Calculated properties

[r2SCAN+rVV10] Tb3NS3 (space group Pnma): effective mass of electrons = 0.51 m₀
[HSE06 with spin-orbit coupling where it matters, over all directions] triclinic Sr3Ge2B6O16 (space group P-1): effective mass of electrons = 0.61 m₀
[r2SCAN+rVV10] paraelectric LiNbO3 (space group R-3c): effective mass of electrons = 0.66 m₀
[r2SCAN+rVV10] CaGa4O7 (space group C2/c): effective mass of electrons = 0.38 m₀
[r2SCAN+rVV10] trigonal Ca2(O2)F2 (space group P-3m1): effective mass of electrons = 1.18 m₀
[r2SCAN meta-GGA] monoclinic TiS3 (titanium sulfide) (space group P21/m): effective mass of electrons = 0.89 m₀
[HSE06 with spin-orbit coupling where it matters, over all directions] orthorhombic TaSb3O7 (space group C2221): effective mass of electrons = 0.70 m₀
[HSE06 with spin-orbit coupling where it matters, over all directions] tetragonal Ag2MgGeO4 (space group I-4): effective mass of electrons = 0.34 m₀
[r2SCAN+rVV10] YCuTe2 (space group P2/m): effective mass of electrons = 0.31 m₀
[HSE06 with spin-orbit coupling where it matters, over all directions] BiMg2O2(AsO4) (space group Cmcm): effective mass of electrons = 1.06 m₀
[r2SCAN, without spin-orbit coupling, over all directions] monoclinic Cu2SiS3: effective mass of electrons = 0.33 m₀
[r2SCAN+rVV10] orthorhombic BaYCuTe3 (barium yttrium copper telluride) (space group Cmcm): effective mass of electrons = 0.51 m₀
[HSE06 with spin-orbit coupling where it matters, over all directions] orthorhombic Pb2MgO5 (lead magnesium oxide) (space group Cmcm): effective mass of electrons = 0.24 m₀
[r2SCAN+rVV10] trigonal MgZn2As2 (magnesium zinc arsenide) (space group P-3m1): effective mass of electrons = 0.19 m₀
[HSE06 with spin-orbit coupling where it matters, over all directions] cubic CaY2O4 (calcium yttrium oxide) (space group Fd-3m): effective mass of electrons = 0.51 m₀
[HSE06 with spin-orbit coupling where it matters, over all directions] PrLuO3 perovskite (remark: without spin-orbit coupling): effective mass of electrons = 0.68 m₀
[r2SCAN, without spin-orbit coupling, over all directions] Au2SiO3 (space group P212121): effective mass of electrons = 1.36 m₀
[r2SCAN+rVV10, without spin-orbit coupling, over all directions] Cd4SeS3 (space group Pmn21): effective mass of electrons = 0.15 m₀
[r2SCAN+rVV10] BiWSbO6 (space group C2): effective mass of electrons = 1.48 m₀
[HSE06 with spin-orbit coupling where it matters, over all directions] Ruddlesden–Popper Sr3Ti2O7 (space group I4/mmm): effective mass of electrons = 0.63 m₀
[r2SCAN, over all directions] orthorhombic TiGeTe4 (space group Cmc21): effective mass of electrons = 0.54 m₀
[r2SCAN+rVV10] orthorhombic ZnHfN2 (zinc hafnium nitride) (space group Pna21): effective mass of electrons = 0.49 m₀
[r2SCAN meta-GGA] Ga2GeO5 (space group Cmcm): effective mass of electrons = 0.29 m₀
[r2SCAN meta-GGA] rhombohedral NaTbSe2 (sodium terbium selenide) (space group R-3m): effective mass of electrons = 0.50 m₀